When an O atom (bonded to 1 In, 1 Ga and 1 Zn; 3.64 Å from the defect) at an O vacancy (charge 0; the missing O was bonded to 3 In; nearest metals In at 1.8 Å, In at 2.3 Å, In at 2.3 Å, Ga at 3.6 Å and Zn at 3.6 Å) in low-density a-InGaZnO4 (ρ = 5.53 g/cm³) is calculated with DFT-r2SCAN (remark: such values missed their lab check; a learned potential made the glass), the quadrupole coupling C_Q of ¹⁷O is -4.27 MHz and the field-gradient asymmetry η is 0.75.